Calculated properties

Calculations on polar orthorhombic (Pca21) HfO2 with N on 3.12% of the anion sites and compensating vacancies on 1.56% of the O sites (stress-free, Hf32O61N2 cell, uniform polarization reversal through the tetragonal structure) with r2SCAN+rVV10 (remark: not checked against measurements) yield a switching barrier of 70.9 meV per formula unit, an energy of the reversed state relative to the start, with the dopants left in place of 14.9 meV per formula unit and a spontaneous polarization (half the charge switched along c) of 50.0 μC/cm².
Calculations on Hf0.5Zr0.5O2:Ce (Pca2₁, Ce on 6.25% of cation sites) ((111) film at -1% biaxial strain, one quasi-random Hf15Zr15Ce2O64 cell, lowest unconstrained path found for polarization reversal in 32 formula units) with r2SCAN (remark: not checked against measurements) yield a switching barrier of 41.5 meV per formula unit.